First-principles data

Calculations on Cs2SiSe4 (C2/m) with r2SCAN+rVV10 yield an elastic stiffness constant C44 of 4.9 GPa, an elastic stiffness constant C55 of 10.1 GPa, an elastic stiffness constant C66 of 6.0 GPa, an elastic stiffness constant C15 of 3.9 GPa, an elastic stiffness constant C25 of 1.1 GPa and an elastic stiffness constant C35 of -1.8 GPa. Calculations on RuOF2 (P2_1/c) with DFT-r2SCAN yield an elastic stiffness constant C11 of 100 GPa, an elastic stiffness constant C12 of 30.7 GPa, an elastic stiffness constant C13 of 49.7 GPa, an elastic stiffness constant C22 of 64.9 GPa, an elastic stiffness constant C23 of 49.2 GPa and an elastic stiffness constant C33 of 135 GPa. Calculations on ZrTa4Mn5 (P4/mmm) with DFT-r2SCAN yield an elastic stiffness constant C11 of 460 GPa, an elastic stiffness constant C12 of 119 GPa, an elastic stiffness constant C13 of 117 GPa, an elastic stiffness constant C33 of 448 GPa, an elastic stiffness constant C44 of 83.7 GPa and an elastic stiffness constant C66 of 86.5 GPa. With DFT-r2SCAN, we obtain for Zr4Ga2S (C2/m) an elastic stiffness constant C44 of 83.5 GPa, an elastic stiffness constant C55 of 64.5 GPa, an elastic stiffness constant C66 of 106 GPa, an elastic stiffness constant C15 of 17.4 GPa, an elastic stiffness constant C25 of -0.2 GPa and an elastic stiffness constant C35 of -17.5 GPa. Calculations on MnAg2F5 (C2/c) with r2SCAN+U yield an elastic stiffness constant C44 of 18.2 GPa, an elastic stiffness constant C55 of 20.8 GPa, an elastic stiffness constant C66 of 8.7 GPa, an elastic stiffness constant C15 of 1.7 GPa, an elastic stiffness constant C25 of -13.1 GPa and an elastic stiffness constant C35 of -17.7 GPa. Calculations on Ga2PdEr (Cmcm) with DFT-r2SCAN yield an elastic stiffness constant C11 of 193 GPa, an elastic stiffness constant C12 of 69.0 GPa, an elastic stiffness constant C13 of 98.6 GPa, an elastic stiffness constant C22 of 195 GPa, an elastic stiffness constant C23 of 65.1 GPa and an elastic stiffness constant C33 of 155 GPa. With r2SCAN+rVV10, we obtain for Ge4Te9 (Pca2_1) an elastic stiffness constant C11 of 48.5 GPa, an elastic stiffness constant C12 of 10.0 GPa, an elastic stiffness constant C13 of 4.8 GPa, an elastic stiffness constant C22 of 35.7 GPa, an elastic stiffness constant C23 of 6.0 GPa and an elastic stiffness constant C33 of 15.9 GPa. With DFT-r2SCAN, we obtain for Fe3Ge4 (C2/m) an elastic stiffness constant C46 of 20.4 GPa. Calculations on Cr2Ca6N6H (R-3) with DFT-r2SCAN yield an elastic stiffness constant C11 of 188 GPa, an elastic stiffness constant C12 of 48.9 GPa, an elastic stiffness constant C13 of 50.3 GPa, an elastic stiffness constant C33 of 176 GPa, an elastic stiffness constant C44 of 69.6 GPa and an elastic stiffness constant C14 of 0.3 GPa. With DFT-r2SCAN, we obtain for Zr2Rh2In3 (C2/m) an elastic stiffness constant C44 of 63.5 GPa, an elastic stiffness constant C55 of 54.0 GPa, an elastic stiffness constant C66 of 54.8 GPa, an elastic stiffness constant C15 of 1.0 GPa, an elastic stiffness constant C25 of -11.2 GPa and an elastic stiffness constant C35 of 17.6 GPa. Calculations on MgAu4Zn5 (C2/m) with DFT-r2SCAN yield an elastic stiffness constant C46 of -0.9 GPa. Calculations on Tl2SiSeS2 (P-1) with r2SCAN+rVV10 yield an elastic stiffness constant C45 of -0.9 GPa, an elastic stiffness constant C46 of -0.4 GPa and an elastic stiffness constant C56 of 0.2 GPa. With DFT-r2SCAN, we obtain for Au3PdSr4 (Pmm2) an elastic stiffness constant C44 of 24.0 GPa, an elastic stiffness constant C55 of 18.5 GPa and an elastic stiffness constant C66 of 24.9 GPa. With r2SCAN+rVV10, we obtain for ZrSnSe4 (Imm2) an elastic stiffness constant C44 of 2.9 GPa, an elastic stiffness constant C55 of 16.3 GPa and an elastic stiffness constant C66 of 25.6 GPa. Calculations on ordered Hg0.5Zn0.5S (P3m1) with DFT-r2SCAN yield an elastic stiffness constant C11 of 89.8 GPa, an elastic stiffness constant C12 of 49.3 GPa, an elastic stiffness constant C13 of 46.8 GPa, an elastic stiffness constant C33 of 130 GPa, an elastic stiffness constant C44 of 19.3 GPa and an elastic stiffness constant C14 of 0.2 GPa. With DFT-r2SCAN, we obtain for InZn7La2 (P-4m2) an elastic stiffness constant C11 of 131 GPa, an elastic stiffness constant C12 of 30.7 GPa, an elastic stiffness constant C13 of 59.9 GPa, an elastic stiffness constant C33 of 105 GPa, an elastic stiffness constant C44 of 49.6 GPa and an elastic stiffness constant C66 of 31.2 GPa. Calculations on Na2(HPO3F)2·5H2O (C2/c) with r2SCAN+rVV10 yield an elastic stiffness constant C11 of 64.0 GPa, an elastic stiffness constant C12 of 25.8 GPa, an elastic stiffness constant C13 of 18.0 GPa, an elastic stiffness constant C22 of 34.5 GPa, an elastic stiffness constant C23 of 12.3 GPa and an elastic stiffness constant C33 of 28.0 GPa. With DFT-r2SCAN, we obtain for VNbB (I4/mmm) an elastic stiffness constant C11 of 368 GPa, an elastic stiffness constant C12 of 247 GPa, an elastic stiffness constant C13 of 107 GPa, an elastic stiffness constant C33 of 533 GPa, an elastic stiffness constant C44 of 152 GPa and an elastic stiffness constant C66 of 183 GPa. With DFT-r2SCAN, we obtain for CuAgGeSe3 (Cc) an elastic stiffness constant C46 of -6.5 GPa. Calculations on NpBa4S6 (R-3c) with r2SCAN+rVV10 yield an elastic stiffness constant C11 of 71.1 GPa, an elastic stiffness constant C12 of 31.8 GPa, an elastic stiffness constant C13 of 29.9 GPa, an elastic stiffness constant C33 of 97.5 GPa, an elastic stiffness constant C44 of 29.7 GPa and an elastic stiffness constant C14 of 0.9 GPa. With r2SCAN+rVV10, we obtain for Ag2CdSiTe3S (Cm) an elastic stiffness constant C11 of 68.9 GPa, an elastic stiffness constant C12 of 30.6 GPa, an elastic stiffness constant C13 of 40.4 GPa, an elastic stiffness constant C22 of 75.1 GPa, an elastic stiffness constant C23 of 41.5 GPa and an elastic stiffness constant C33 of 57.3 GPa. With DFT-r2SCAN, we obtain for Ru7Ba2O18 (P-1) an elastic stiffness constant C45 of 5.1 GPa, an elastic stiffness constant C46 of -4.5 GPa and an elastic stiffness constant C56 of 6.4 GPa. Calculations on SnIn2Zn2 (P2/m) with DFT-r2SCAN (remark: elastically unstable) yield an elastic stiffness constant C11 of 62.5 GPa, an elastic stiffness constant C12 of 37.9 GPa, an elastic stiffness constant C13 of 46.4 GPa, an elastic stiffness constant C22 of 53.5 GPa, an elastic stiffness constant C23 of 47.8 GPa and an elastic stiffness constant C33 of 78.9 GPa. Calculations on MgSrSbI (R-3m) with r2SCAN+rVV10 yield an elastic stiffness constant C11 of 54.3 GPa, an elastic stiffness constant C12 of 17.8 GPa, an elastic stiffness constant C13 of 11.2 GPa, an elastic stiffness constant C33 of 27.7 GPa, an elastic stiffness constant C44 of 9.5 GPa and an elastic stiffness constant C14 of 0.6 GPa. Calculations on Ni12GaSn3 (P4/mmm) with DFT-r2SCAN yield an elastic stiffness constant C11 of 275 GPa, an elastic stiffness constant C12 of 139 GPa, an elastic stiffness constant C13 of 152 GPa, an elastic stiffness constant C33 of 263 GPa, an elastic stiffness constant C44 of 113 GPa and an elastic stiffness constant C66 of 110 GPa. Calculations on C2H5LiO2 (Pbca) with r2SCAN+rVV10 yield an elastic stiffness constant C11 of 43.2 GPa, an elastic stiffness constant C12 of 19.6 GPa, an elastic stiffness constant C13 of 11.5 GPa, an elastic stiffness constant C22 of 30.8 GPa, an elastic stiffness constant C23 of 10.8 GPa and an elastic stiffness constant C33 of 27.1 GPa. Calculations on AlGa2Pt2NiTi3 (Amm2) with DFT-r2SCAN yield an elastic stiffness constant C44 of 84.6 GPa, an elastic stiffness constant C55 of 94.0 GPa and an elastic stiffness constant C66 of 93.3 GPa. Calculations on Zn4Dy8Ba5O21 (I4/m) with DFT-r2SCAN yield an elastic stiffness constant C16 of 6.4 GPa. Calculations on C12H6F2N2O4Zn (Fdd2) with r2SCAN+rVV10 yield an elastic stiffness constant C44 of 3.0 GPa, an elastic stiffness constant C55 of 23.2 GPa and an elastic stiffness constant C66 of 7.6 GPa. Calculations on ordered KBr0.2Cl0.8 (C2/m) with r2SCAN+rVV10 yield an elastic stiffness constant C46 of -6.4 GPa. With DFT-r2SCAN, we obtain for Ga4MgS7 (Pmn2_1) an elastic stiffness constant C44 of 10.3 GPa, an elastic stiffness constant C55 of 19.9 GPa and an elastic stiffness constant C66 of 20.3 GPa. With r2SCAN+U, we obtain for In3Mn5O12 (P1) an elastic stiffness constant C24 of -1.4 GPa, an elastic stiffness constant C25 of -14.4 GPa, an elastic stiffness constant C26 of -2.2 GPa, an elastic stiffness constant C34 of -2.9 GPa, an elastic stiffness constant C35 of -12.6 GPa and an elastic stiffness constant C36 of -0.4 GPa.